Computed values

Formula; Space group; System; Method; Remark; Result; experimental value
TiSiGe2; P-4m2; 2 + 2 superlattice; PBE; -; "density 3.892 g cm⁻³; mean distance to the closest neighbouring atom 2.459 Å; cell length a 3.984 Å; c lattice constant 11.90 Å; average distance from Si to its 4 nearest neighbors 2.434 Å; average distance from Ti to its 4 nearest neighbors 2.539 Å"; -
rhodochrosite (manganese carbonate); -; -; PBEsol; not the ground state; "density 3.783 g cm⁻³; mean distance to the closest neighbouring atom 1.468 Å; cell length a 4.756 Å; c lattice constant 15.45 Å; average distance from Mn to its 6 nearest neighbors 2.174 Å"; density 3.7 g/cm³ (rhodochrosite, at STP), a = 4.777, c = 15.664 Å (calcite type (rhodochrosite), 299 K, X-ray diffraction)